Calculations on the recoil ejection of Mo from the surface of initially clean Mo(110) with 4.8 N atoms added per nm² (kick along the outward normal to the Mo atom, which has 10 Mo-Mo and 2 Mo-N bonds to the surface and lies 0.94 Å below the highest atom, 0.84 nm² cell at 0 K, one trajectory after a recoil of 10.45 eV) with r2SCAN molecular dynamics yield a kinetic energy of the molybdenum atom's motion normal to the surface at 109.38 fs into the trajectory of 1.80 eV, a kinetic energy of the molybdenum atom's motion normal to the surface at 140.26 fs into the trajectory of 0.86 eV, a kinetic energy of the molybdenum atom's motion normal to the surface at 182.36 fs into the trajectory of 0.47 eV and a kinetic energy of the molybdenum atom's motion normal to the surface at 241.31 fs into the trajectory of 0.31 eV.